Simulation summary

crystal & symmetry & system & functional & remark & total magnetic moment per cell [Bohr magnetons] & largest on-site spin moment [Bohr magnetons] \\
\hline
niobium pentoxide & Pbam, orthorhombic & neutral fluorine interstitial defect (F$_{\mathrm{i}}$), supercell of 28 atoms & AM05 & doubtful & 0.004 & 0.001 \\
zinc-blende aluminum nitride & - & sulfur at the nitrogen position (S$_{\mathrm{N}}$), on 1 of 27 sublattice sites & DFT (PBE) & doubtful & 0.406 & 0.002 \\